{"formula": "interstitial Li in amorphous Al3O3N", "case": "charge +1, Fermi level at mid-gap, mean over cells' lowest sites", "xc": "HSE06 on r2SCAN geometries", "remark": "not checked against measurements; a learned potential made the glass", "formation energy with μ_Li set to the energy of an isolated Li atom [eV]": -3.46}
{"formula": "loss of one H atom from adsorbed CH2CCHC to the Ni(111) surface, leaving CHCCHC* and H*", "xc": "r2SCAN+rVV10//rev-vdW-DF2", "remark": "the same calculation in rev-vdW-DF2 missed its lab check", "forward activation barrier from the adsorbed reactant [eV]": 0.53}
{"formula": "low-density a-InGaZnO4 (ρ = 4.75 g/cm³)", "case": "O atom (bonded to 1 In, 1 Ga and 1 Zn; 3.47 Å from the defect) at an O vacancy (charge 0; the missing O was bonded to 1 In, 1 Ga and 1 Zn; nearest metals Ga at 1.5 Å, In at 1.9 Å, Zn at 2.2 Å, Ga at 3.3 Å and Ga at 3.4 Å)", "xc": "r²SCAN", "remark": "such values missed their lab check; a learned potential made the glass", "¹⁷O quadrupole coupling constant (C_Q) [MHz]": 3.90, "EFG asymmetry parameter η": 0.35}
{"formula": "phosphorus-doped SiGe (F-43m) with a dopant concentration of 3.7×10²⁰ atoms/cm³ (1.56% of the germanium replaced)", "case": "ordered alloy, periodic array of neutral dopants, at the undoped r2SCAN lattice, no spin-orbit coupling", "xc": "TASK on r2SCAN geometries", "remark": "not checked against measurements", "free electrons per dopant": 1}